Simulation summary

r2SCAN meta-GGA run on NbNi2Ru (P4/mmm) finished: total magnetic moment per atom = 0.14 μB/atom
r2SCAN meta-GGA run on triclinic Ba1 Cu1 O8 Se2 (P-1) finished: total magnetic moment per atom = 0.00 μB/atom
r2SCAN meta-GGA run on trigonal As2 Eu1 O6 (P-31m) finished: total magnetic moment per atom = 0.77 μB/atom
r2SCAN meta-GGA run on hexagonal gadolinium aluminum carbide GdAl3C3 (P63/mmc) finished: total magnetic moment per atom = 1.00 μB/atom
r2SCAN meta-GGA run on rhombohedral Sr-La-Ru compound SrLa2Ru (R3m) finished: total magnetic moment per atom = 0.04 μB/atom
r2SCAN+U run on trigonal lithium barium plutonium bromide LiBaPuBr6 (P-31c) finished: total magnetic moment per atom = 0.56 μB/atom
r2SCAN+rVV10 run on rhombohedral rubidium mercury plutonium sulfide Rb4HgPu3S8 (R-3m) finished: total magnetic moment per atom = 0.88 μB/atom
r2SCAN+U run on cubic lithium chromium fluoride Li4CrF7 (F-43m) finished: total magnetic moment per atom = 0.25 μB/atom